| Crystal | Space group | Theory | Remark | Result | measured |
|---|---|---|---|---|---|
| rhombohedral Na₄BaP₂ | R-3m | DFT-PBEsol | - | elastic Debye temperature 296.8 K | - |
| monoclinic K₂CdBr₄ | C2/m | DFT (LDA) | doubtful: it relaxed to a cell whose proportions differ from the given one's by over 8% | elastic Debye temperature 185.8 K | - |
| Pb2ZrHfO6 | R3m | hybrid DFT (HSE06) | - | elastic Debye temperature 366.2 K | - |
| tetragonal CaAg₂TiS₄ | I-4 | DFT-PBEsol | - | elastic Debye temperature 142.3 K | - |
| PtPdPb | C2/m | DFT-PBEsol | - | elastic Debye temperature 183.4 K | - |
| tetragonal Y₂SiSe | P4/mmm | DFT-PBEsol | - | elastic Debye temperature 350.6 K | - |
| rhombohedral RbScSe₂ | R-3m | vdW-DF | - | elastic Debye temperature 265.8 K | - |
| monoclinic KNaLi₂Be₄SbP₃ | Cm | PET-OMAD-S (machine-learned potential) | - | elastic Debye temperature 404.8 K | - |
| orthorhombic ZrRhAl₂ | Cmcm | DFT-PBEsol | - | elastic Debye temperature 405.5 K | - |
| orthorhombic InGaSTe | Pmn2₁ | PET-MAD-S 1.6 (machine-learned potential) | doubtful: it relaxed to a cell whose proportions differ from the given one's by over 8% | elastic Debye temperature 172.8 K | - |
| rhombohedral MgGeS₂ | R-3m | DFT-PBEsol | - | elastic Debye temperature 443.7 K | - |
| In3Al2NAs4 | R3m | DFT-PBEsol | - | elastic Debye temperature 276.9 K | - |
| triclinic BaBSe₃ | P1 | DFT-PBEsol | - | elastic Debye temperature 175.8 K; hole mass (harmonic mean over directions) 2.124 m_e | - |
| tetragonal NbCu₃ | I4/mmm | DFT (r2SCAN) | - | elastic Debye temperature 347.9 K | - |
| Al2SiS | I-42d | DFT-PBEsol | - | elastic Debye temperature 463.4 K | - |
| hexagonal RbI | P6₃/mmc | PET-OMAD-S (machine-learned potential) | - | elastic Debye temperature 99.22 K | RbI (NaCl type, Fm-3m): Debye temperature = 115 K |
| TiTaWAl | P4mm | DFT-PBEsol | - | elastic Debye temperature 351.0 K | - |
| trigonal Li₂SrO₂ | P-3m1 | DFT-PBEsol | - | elastic Debye temperature 550.9 K | - |
| orthorhombic Ba₃CaSbTe₂Cl | Immm | PET-MAD-S 1.6 (machine-learned potential) | - | elastic Debye temperature 194.2 K | - |
| RbBaP | P63/mmc | DFT-PBEsol | - | elastic Debye temperature 219.3 K | - |
| rhombohedral Cd₂Zn₃S₂Se₃ | R3m | DFT-PBEsol | - | elastic Debye temperature 247.4 K | - |
| Cs4HgP2 | R-3m | GAM | - | elastic Debye temperature 104.4 K | - |
| monoclinic PbSnSTe | P2/m | DFT-PBEsol | - | elastic Debye temperature 220.0 K | - |
| TiRu7 | Fmm2 | DFT-PBEsol | - | elastic Debye temperature 531.8 K | - |
| trigonal SrMgSbH | P3m1 | DFT-PBEsol | - | elastic Debye temperature 260.7 K | - |
| hexagonal LaPtTe | P-6m2 | HSE12 | - | elastic Debye temperature 239.7 K | - |
| cubic LaYAgZn | F-43m | DFT-PBEsol | - | elastic Debye temperature 213.6 K | - |
| monoclinic NbV₃Pd₈ | C2/m | DFT-PBEsol | - | elastic Debye temperature 397.8 K | - |
| bronze-phase TiO₂ | - | PET-OMAD-S (machine-learned potential) | - | elastic Debye temperature 596.1 K | TiO2 (phase not stated): Debye temperature = 760 K (calorimetric, low-temperature limit) |
| hexagonal NaZnP | P6₃/mmc | DFT-PBEsol | - | elastic Debye temperature 365.2 K | - |
| rhombohedral K₅H₄F | R-3m | AM05 | - | elastic Debye temperature 316.0 K | - |
| rhombohedral CaNiSi₂ | R3m | DFT-PBEsol | - | elastic Debye temperature 460.5 K | - |